Simulation summary

r2SCAN+rVV10 predicts that a surface O atom (bonded to 2 Si; 1.8 Å below the surface's top heavy atom; one of 7 alike) of α-quartz SiO2(0001) with 9.7 F per nm² has a shortest bond length O-Si of 1.60 Å and a longest bond length O-Si of 1.61 Å.